First-principles data

LC-ωPBE-D3(BJ)/SMD//B3LYP-D4 gives breaking of the silicon-oxygen (Si-O) bond of Si(CH₂CH₂CF₃)(OH)₂-OSiH₃, a cluster model of a low-k film or a silane monolayer, by H₃PO₄ in water (3 further explicit waters, etchant at 1 mol/L, a second alternative to the lowest path found, associative path) (remark: this method missed its lab check) an activation free energy at 25 °C (largest rise from the reactants or any earlier minimum) of 82.2 kJ/mol. ωB97M-V/C-PCM//B3LYP-D4 gives the aqueous cleavage of the Si-P bond of SiH2(OH)-PH2 (a cluster model of phosphorus-doped silicon) by HF with H3O⁺ (3 further explicit waters, etchant at 1 mol/L, its parts already together, associative path) (remark: this method missed its lab check) an activation free energy at 25 °C (largest rise from the reactants or any earlier minimum) of 56.0 kJ/mol and a log10 of the per-bond transition state theory rate in s⁻¹ at 25 °C with 1 M preformed etchant complex of 3.0. LC-ωPBE-D3(BJ)/SMD//B3LYP-D4 gives the aqueous reaction GeF₃-OSi(OH)₃ + F⁻ (Ge–O cleavage, Ge silicate cluster model) (3 further explicit waters, etchant at 1 mol/L, associative path) (remark: this method missed its lab check) an activation free energy at 25 °C (largest rise from the reactants or any earlier minimum) of 38.3 kJ/mol and a log₁₀(k_TST/s⁻¹) per bond (25 °C, [etchant] = 1 M) of 6.1. r2SCAN-D4/SMD//B3LYP-D4 predicts that the aqueous Si(SiH₃)₃–F + H₃O⁺ acid hydrolysis reaction (Si–F cleavage, cluster model of Si following a halogen etch) (2 further explicit waters, etchant at 1 mol/L, direct path with no adduct) (remark: this method missed its lab check; probably too high, as the hydronium must stay beside the bond) has an activation free energy at 25 °C (largest rise from the reactants or any earlier minimum) of 81.8 kJ/mol and a log₁₀(k_TST/s⁻¹) per bond (25 °C, [etchant] = 1 M) of -1.5. r2SCAN-D4/SMD//B3LYP-D4 predicts that the aqueous cleavage of the V-O bond of VO(OH)2-OVO(OH)2 (a cluster model of V2O5) by HF (3 further explicit waters, etchant at 1 mol/L, a path on which the metal first binds the new group) (remark: this method missed its lab check; the metal has fewer neighbors than in many solids, so may react far more easily than its film; the metal may hold too few waters; ωB97M-V's barriers on metals are below measured ones; forms with a further bridge, which can be much lower, were left out) has an activation free energy at 25 °C (largest rise from the reactants or any earlier minimum) of 52.6 kJ/mol and a log₁₀(k_TST/s⁻¹) per bond (25 °C, [etchant] = 1 M) of 3.6. ωB97M-V/C-PCM//B3LYP-D4 predicts that Si(CH₃)₂(OH)–OSi(OH)₃ + H₂F₃⁻(aq) (Si–O cleavage, low-k SiCOH cluster model) (3 further explicit waters, etchant at 1 mol/L, associative path) (remark: this method missed its lab check) has an activation free energy at 25 °C (largest rise from the reactants or any earlier minimum) of 68.4 kJ/mol and a log₁₀(k_TST/s⁻¹) per bond (25 °C, [etchant] = 1 M) of 0.8. r2SCAN-D4/SMD//B3LYP-D4 predicts that the aqueous H₃PO₄ etching step breaking the Si-O bond of Si(CH₂Cl)(CH₃)₂-OSiH₃ (silylated oxide or low-k film cluster model) (3 further explicit waters, etchant at 1 mol/L, direct path with no adduct) (remark: this method missed its lab check) has an activation free energy at 25 °C (largest rise from the reactants or any earlier minimum) of 100.7 kJ/mol and a log₁₀(k_TST/s⁻¹) per bond (25 °C, [etchant] = 1 M) of -4.8. r2SCAN-D4/SMD//B3LYP-D4 gives the wet acid-etch step in which aqueous H₃O⁺ hydrolyses the Si-O bond of Si(C₂H₅)(CH₃)₂-OSiH₃ (silylated oxide or low-k film cluster model) (3 further explicit waters, etchant at 1 mol/L, an alternative to the lowest path found, associative path) (remark: this method missed its lab check; probably too high, as the hydronium must stay beside the bond) an activation free energy at 25 °C (largest rise from the reactants or any earlier minimum) of 105.4 kJ/mol. ωB97M-V/C-PCM//B3LYP-D4 gives the aqueous cleavage of the Si-Sb bond of SiH2(OH)-SbH2 (a cluster model of antimony-doped silicon) by water (helped by H3PO4) (3 further explicit waters, etchant at 1 mol/L, direct path with no adduct) (remark: this method missed its lab check) an activation free energy at 25 °C (largest rise from the reactants or any earlier minimum) of 75.1 kJ/mol and a log₁₀(k_TST/s⁻¹) per bond (25 °C, [etchant] = 1 M) of -0.4. r2SCAN-D4/SMD//B3LYP-D4 gives the aqueous cleavage of the Si-H bond of SiH(NH2)2-H (a cluster model of hydrogen-rich nitride or polysilazane) by F⁻ (3 further explicit waters, etchant at 1 mol/L, an alternative to the lowest path found, associative path) (remark: this method missed its lab check) an activation free energy at 25 °C (largest rise from the reactants or any earlier minimum) of 76.0 kJ/mol. ωB97M-V/C-PCM//B3LYP-D4 gives the wet-etch cleavage of the Si–O linkage of the Si cluster SiH(SiH₃)₂–OH by water in aqueous medium (3 further explicit waters, in pure water, associative path) (remark: this method missed its lab check) an activation free energy at 25 °C (largest rise from the reactants or any earlier minimum) of 100.3 kJ/mol and a log10 of the per-bond transition state theory rate in s⁻¹ at 25 °C in pure H2O of -4.8. LC-ωPBE-D3(BJ)/SMD//B3LYP-D4 gives the aqueous cleavage of the Si-H bond of SiF3-H by F⁻ with NH4⁺ (3 further explicit waters, etchant at 1 mol/L, its parts already together, an alternative to the lowest path found, associative path) (remark: this method missed its lab check; rough, as a constrained structure stands in for a saddle) an activation free energy at 25 °C (largest rise from the reactants or any earlier minimum) of 65.9 kJ/mol. ωB97M-V/SMD//B3LYP-D4 gives the aqueous-phase Si-O bond-breaking reaction between the H₂F₃⁻ anion and Si(OH)₂F-OH (3 further explicit waters, etchant at 1 mol/L, associative path) (remark: this method missed its lab check) an activation free energy at 25 °C (largest rise from the reactants or any earlier minimum) of 28.9 kJ/mol, a log₁₀(k_TST/s⁻¹) per bond (25 °C, [etchant] = 1 M) of 7.7 and a log_10 of the second-order transition-state theory rate constant per bond in M⁻¹ s⁻¹ (25 °C, dilute limit) of 7.7. r2SCAN-D4/SMD//B3LYP-D4 predicts that the reaction of the OH⁻ anion with In(OH)₂(H₂O)–AsH₂ (model compound for InAs) that cleaves the In–As linkage in water (6 further explicit waters, etchant at 1 mol/L, an alternative to the lowest path found, hydrolysis) (remark: this method missed its lab check; the vibrations don't confirm a saddle; the metal has fewer neighbors than in many solids, so may react far more easily than its film; the metal may hold too few waters; ωB97M-V's barriers on metals are below measured ones) has an activation free energy at 25 °C (largest rise from the reactants or any earlier minimum) of 110.6 kJ/mol. DLPNO-CCSD(T)/CBS//B3LYP-D4 plus ωB97M-V/SMD solvation gives Si–Si bond oxidation in SiH₂F-SiH₃ (Si cluster model) by aqueous HO₂⁻ (3 further explicit waters, etchant at 1 mol/L, an alternative to the lowest path found, multistep oxidation) (remark: this method missed its lab check; rough, as a constrained structure stands in for a saddle) an activation free energy at 25 °C (largest rise from the reactants or any earlier minimum) of 21.1 kJ/mol. DLPNO-CCSD(T)/CBS//B3LYP-D4 plus ωB97M-V/SMD solvation predicts that the aqueous oxidation of the Si-H bond of Si(CH3)3-H (a cluster model of hydrogen-rich SiC or SiCO) by HO2⁻ (3 further explicit waters, etchant at 1 mol/L, an alternative to the lowest path found, one-step oxidation) (remark: this method missed its lab check) has an activation free energy at 25 °C (largest rise from the reactants or any earlier minimum) of 99.8 kJ/mol. DLPNO-CCSD(T)/CBS//B3LYP-D4 plus ωB97M-V/SMD solvation predicts that Si–C bond cleavage in the SiC or SiCO cluster model SiF₃-CH₂CH₂SiH₃ by F⁻ in aqueous solution (3 further explicit waters, etchant at 1 mol/L, an alternative to the lowest path found, associative path) (remark: this method missed its lab check) has an activation free energy at 25 °C (largest rise from the reactants or any earlier minimum) of 143.9 kJ/mol. r2SCAN-D4/SMD//B3LYP-D4 predicts that the aqueous oxidation of the Si-As bond of SiH2(OH)-AsH2 (a cluster model of arsenic-doped silicon) by H2O2 with F⁻ (3 further explicit waters, etchant at 1 mol/L, its parts already together, an alternative to the lowest path found, multistep oxidation) (remark: this method missed its lab check) has an activation free energy at 25 °C (largest rise from the reactants or any earlier minimum) of 55.9 kJ/mol. r2SCAN-D4/SMD//B3LYP-D4 gives the aqueous reaction of H₃PO₄ with WO₂(OH)-NHWO₂OH (a model cluster for the oxidised surface of tungsten nitride) that breaks the W–N bond (3 further explicit waters, etchant at 1 mol/L, a path on which the metal first binds the new group) (remark: this method missed its lab check; the vibrations don't confirm a saddle; the metal has fewer neighbors than in many solids, so may react far more easily than its film; the metal may hold too few waters; ωB97M-V's barriers on metals are below measured ones; forms with a further bridge, which can be much lower, were left out) an activation free energy at 25 °C (largest rise from the reactants or any earlier minimum) of 27.8 kJ/mol and a log₁₀(k_TST/s⁻¹) per bond (25 °C, [etchant] = 1 M) of 7.9. ωB97M-V/SMD//B3LYP-D4 predicts that Si–Si bond oxidation in Si(SiH₃)(OH)₂-SiH₃ (Si cluster model) by aqueous ClO⁻ (3 further explicit waters, etchant at 1 mol/L, one-step oxidation) (remark: this method missed its lab check; only the oxidant's O transfer was searched, and its Cl transfer may be much faster) has an activation free energy at 25 °C (largest rise from the reactants or any earlier minimum) of 39.6 kJ/mol, a log₁₀(k_TST/s⁻¹) per bond (25 °C, [etchant] = 1 M) of 5.9 and a log_10 of the second-order transition-state theory rate constant per bond in M⁻¹ s⁻¹ (25 °C, dilute limit) of 5.9. LC-ωPBE-D3(BJ)/SMD//B3LYP-D4 predicts that the aqueous cleavage of the Si-O bond of Si(OH)₃-OC₂H₅ (a cluster model of deposited SiO₂) by HF (3 further explicit waters, etchant at 1 mol/L, an alternative to the lowest path found, associative path) (remark: this method missed its lab check) has an activation free energy at 25 °C (largest rise from the reactants or any earlier minimum) of 69.9 kJ/mol. ωB97M-V/SMD//B3LYP-D4 predicts that the cleavage of the Si–C bond in SiF₃-CH₂Si(OH)₃ (model cluster for SiC or SiCO) by aqueous HF₂⁻ (3 further explicit waters, etchant at 1 mol/L, associative path) (remark: this method missed its lab check) has an activation free energy at 25 °C (largest rise from the reactants or any earlier minimum) of 104.4 kJ/mol, a log₁₀(k_TST/s⁻¹) per bond (25 °C, [etchant] = 1 M) of -5.5 and a log_10 of the second-order transition-state theory rate constant per bond in M⁻¹ s⁻¹ (25 °C, dilute limit) of -3.5. LC-ωPBE-D3(BJ)/SMD//B3LYP-D4 gives H₃PO₄-assisted hydrolysis of the Si–N bond in the SiBN cluster model SiF₃-NHBH₂ in aqueous solution (3 further explicit waters, etchant at 1 mol/L, associative path) (remark: this method missed its lab check; ωB97M-V's Si-N barriers are far below those from measured etch rates) an activation free energy at 25 °C (largest rise from the reactants or any earlier minimum) of 58.9 kJ/mol and a log₁₀(k_TST/s⁻¹) per bond (25 °C, [etchant] = 1 M) of 2.5. LC-ωPBE-D3(BJ)/SMD//B3LYP-D4 predicts that the aqueous oxidation of the Si-Si bond of Si(OH)-Si at a corner of a ten-atom cage cut from silicon and capped with H, as on a (111) face (a cluster model of silicon) by H2O2 with NH3 (3 further explicit waters, etchant at 1 mol/L, its parts already together, an alternative to the lowest path found, multistep oxidation) (remark: this method missed its lab check) has an activation free energy at 25 °C (largest rise from the reactants or any earlier minimum) of 93.3 kJ/mol. ωB97M-V/C-PCM//B3LYP-D4 gives the reaction of the NH₂O⁻ anion with Ge(SiH₃)₃–SiH₃ (model compound for SiGe) that cleaves the Ge–Si linkage in water (3 further explicit waters, etchant at 1 mol/L, an alternative to the lowest path found, direct path with no adduct) (remark: this method missed its lab check; ωB97M-V's barriers for Ge and SiGe are far above those from measured etch rates) an activation free energy at 25 °C (largest rise from the reactants or any earlier minimum) of 151.5 kJ/mol. r2SCAN-D4/SMD//B3LYP-D4 gives the aqueous reaction of the OH⁻ ion with GeF₃-NHGe(OH)₃ (a model cluster for the oxidised surface of germanium nitride) that breaks the Ge–N bond (3 further explicit waters, etchant at 1 mol/L, associative path) (remark: this method missed its lab check) an activation free energy at 25 °C (largest rise from the reactants or any earlier minimum) of 28.0 kJ/mol and a log₁₀(k_TST/s⁻¹) per bond (25 °C, [etchant] = 1 M) of 7.9. r2SCAN-D4/SMD//B3LYP-D4 gives Si-N bond breaking by acid hydrolysis (H₃O⁺ in water, Si3N4 cluster model Si(NH₂)(OH)₂-NH₂) (3 further explicit waters, etchant at 1 mol/L, a second alternative to the lowest path found, associative path) (remark: this method missed its lab check; ωB97M-V's Si-N barriers are far below those from measured etch rates) an activation free energy at 25 °C (largest rise from the reactants or any earlier minimum) of 31.7 kJ/mol. r2SCAN-D4/SMD//B3LYP-D4 gives the aqueous oxidation of the Si-H bond of Si(SiH3)(CH3)(OH)-H (a cluster model of silicon with carbon) by peracetic acid (3 further explicit waters, etchant at 1 mol/L, an alternative to the lowest path found, one-step oxidation) (remark: this method missed its lab check) an activation free energy at 25 °C (largest rise from the reactants or any earlier minimum) of 75.4 kJ/mol. PBE0-D3(BJ)/SMD//B3LYP-D4 predicts that NH₃-assisted hydrolysis of the Ge–Si bond in the SiGe cluster model Ge(OH)₃-SiH₃ in aqueous solution (3 further explicit waters, etchant at 1 mol/L, associative path) (remark: this method missed its lab check; ωB97M-V's barriers for Ge and SiGe are far above those from measured etch rates) has an activation free energy at 25 °C (largest rise from the reactants or any earlier minimum) of 114.8 kJ/mol and a log₁₀(k_TST/s⁻¹) per bond (25 °C, [etchant] = 1 M) of -7.3. ωB97M-V/C-PCM//B3LYP-D4 gives the reaction of H₃PO₄ with Sn(OH)₃–OSn(OH)₃ (model compound for SnO₂) that cleaves the Sn–O linkage in aqueous solution (4 further explicit waters, etchant at 1 mol/L, a path on which the metal first binds the new group) (remark: this method missed its lab check; rough, as its top isn't a saddle; the metal has fewer neighbors than in many solids, so may react far more easily than its film; the metal may hold too few waters; ωB97M-V's barriers on metals are below measured ones; forms with a further bridge, which can be much lower, were left out) an activation free energy at 25 °C (largest rise from the reactants or any earlier minimum) of 55.2 kJ/mol and a log₁₀(k_TST/s⁻¹) per bond (25 °C, [etchant] = 1 M) of 3.1. LC-ωPBE-D3(BJ)/SMD//B3LYP-D4 gives the reaction of HF with Sn(OH)₃–OSn(OH)₃ (model compound for SnO₂) that cleaves the Sn–O linkage in aqueous solution (6 further explicit waters, etchant at 1 mol/L, an alternative to the lowest path found, a path on which the metal first binds the new group) (remark: this method missed its lab check; the metal has fewer neighbors than in many solids, so may react far more easily than its film; the metal may hold too few waters; ωB97M-V's barriers on metals are below measured ones; forms with a further bridge, which can be much lower, were left out) an activation free energy at 25 °C (largest rise from the reactants or any earlier minimum) of 59.4 kJ/mol. LC-ωPBE-D3(BJ)/SMD//B3LYP-D4 gives the aqueous oxidation of the Si-Sb bond of SiH2(OH)-SbH2 (a cluster model of antimony-doped silicon) by H2O2 with HF (3 further explicit waters, etchant at 1 mol/L, its parts already together, an alternative to the lowest path found, multistep oxidation) (remark: this method missed its lab check) an activation free energy at 25 °C (largest rise from the reactants or any earlier minimum) of 119.2 kJ/mol.